Computed values

When BaU2N4 (space group Fd-3m) is calculated with r2SCAN, the mean Bader atomic volume of barium is 27.9 Å^3, the mean Bader atomic volume of uranium is 17.5 Å^3 and the mean Bader atomic volume of nitrogen is 16.2 Å^3.